r2SCAN+rVV10 predicts that Ba<sub>3</sub>ScP<sub>3</sub> (P2<sub>1</sub>/c, #14) has a theoretical E<sub>gap</sub> of 1.5 eV.